First-principles data

The (10-10) surface of hexagonal BaVSe3 (space group P63/mmc) (ending in BaSe over 2 Se) was studied in DFT (r2SCAN), where its isotropic surface stress f (tensile positive) equals 0.8 N/m.
The (11-20) surface of La3MnFeS7 (space group P63) (ending in La over LaS2, from the bulk band edges) was studied in hybrid DFT (HSE06), where its conduction band minimum below the vacuum level equals 2.17 eV.
Ge on O's site in Sr3GeO (space group Pnma) was studied in r2SCAN+rVV10 with HSE06 band edges (remark: further charges may be stable), where its no. of unpaired e⁻ (charge +1) equals 1, its no. of unpaired e⁻ (charge -1) equals 1 and its no. of unpaired e⁻ (charge -2) equals 0.00.
Within DFT (r2SCAN), the (2 1 0) cubic SrHfO₃ surface (space group Pm3̄m) (SrO-terminated, with HfO₂ beneath, from the bulk band edges) is found to have an ionization potential of 4.40 eV.
The (1 3 0) surface plane of BiCd₂O₂(AsO₄) (space group Cmc2₁) (CdO-terminated, with O beneath, from the bulk band edges) was studied in DFT (r2SCAN), where its conduction band minimum below the vacuum level equals 3.47 eV.
Within hybrid DFT (HSE06), the (1 1 0) tetragonal PbTeO₃ surface (terminated by a half-occupied layer of Pb₂Te₂, with 2 O beneath, from the bulk band edges) is found to have a conduction band minimum below the vacuum level of 2.57 eV.
Interstitial fluorine diffusion in beryllium oxide (BeO) (wurtzite, q=+1) was studied in hybrid DFT (HSE06) (remark: At the highest saddle the closed shell isn't the lowest electronic state; this method missed its lab check), where its migration energy barrier for 3D percolation equals 2.88 eV.
Within DFT (r2SCAN), a neutral vacant arsenic site in Cu₃AsS₄ (space group I4̄2m) (As-rich) is found to have a defect formation enthalpy ΔHf of 2.43 eV.
Within DFT (r2SCAN), the (0 0 1) CuAu-ordered Ga₀.₅Al₀.₅As surface (terminated by a half-occupied layer of Ga, with As beneath, from the bulk band edges) is found to have an ionization potential of 5.11 eV.
Within DFT (r2SCAN), the complex formed by a zirconium atom occupying a gallium lattice site and a silicon atom occupying a gallium lattice site in β-Ga₂O₃ (space group C2/m) is found to have a complex binding energy ((Si_Ga–Zr_Ga)²⁺ formed from Si_Ga⁺ + Zr_Ga⁺, positive means attraction) of -0.23 eV.
Within hybrid DFT (HSE06), the (0 1 0) surface plane of lutetium tungsten oxide (LuWO₄) (space group P2/c) (terminated by 2 O, with Lu beneath, from the bulk band edges) is found to have a conduction band minimum below the vacuum level of 3.89 eV.
The complex formed by a zinc atom occupying an aluminum lattice site and a germanium atom occupying an aluminum lattice site in α-Al₂O₃ was studied in DFT (r2SCAN) (remark: some electrons of Ge_Al–Zn_Al(-4) may be the host's own; Ge_Al–Zn_Al(-4) may not be converged), where its transition level (2-/4-) above Ev equals 7.31 eV.
Within hybrid DFT (HSE06), interstitial fluorine diffusion in hafnium oxide (HfO₂) (monoclinic, q=-1) (remark: this method missed its lab check) is found to have an activation energy for migration in the (1 0 0) plane of 1.48 eV.
The (110) surface of Pb3O4 (space group P42/mbc) (ending in Pb over O) was studied in DFT (r2SCAN), where its isotropic surface stress f (tensile positive) equals 0.1 N/m.
Within hybrid DFT (HSE06), the (011) surface of Th(C2O4)2·2H2O (space group C2/c) (ending in 4 O over O, from the bulk band edges) is found to have a conduction band minimum below the vacuum level of 3.30 eV.
the (0 1 2) C₂₀H₂₈N₈Na₂NiO₆ surface (space group P1̄) (terminated by H (out of 3 H), with NH (out of CNH), C (out of C₂NH₂), CH, CNH₂ (out of C₂NH₂), OH, C (out of CNH), C₂O, 2 H (out of 3 H) and Na beneath, from the bulk band edges) was studied in hybrid DFT (HSE06), where its ionization potential equals 6.69 eV.